Computed values

When rhombohedral Sc3Hf11C13 (R-3m, no. 166) (pair: Hf Sc) is calculated with PET-OMATPES, in a cluster expansion on structures that the potential relaxed and DFT didn't (remark: not scaled to DFT), the ordering energy from an MLIP-based cluster expansion, scaled to DFT is 16 meV per atom.